compound & symmetry & case & theory & remark & surface energy σ [J m-2] \\
\hline
NiCu2 & Fm-3m & (110) surface, 7.5 Å film & DFT-LDA & - & 1.70 \\
AlGaAs$_{2}$ (1 0 0) surface & P$\bar{4}$m2, No. 115 & 14.3 Å thick film & PET-OMAD-S (machine-learned potential) & - & 0.71 \\
beta-SbO2 & C2/c & (001) surface, 9.1 Å film & r²SCAN & doubtful: it includes the strain energy of another functional's geometry & 1.40 \\
CoAl (0 1 0) surface & C2/m, No. 12 & 7.7 Å thick film & GGA-PBE & - & 2.03 \\